{"compound": "ordered SrIn₀.₅Ga₂Al₁.₅", "space_group": "P4̄m2", "method": "DFT-r2SCAN", "average interband dielectric loss factor ε″ over the 800–2500 nm band": 20}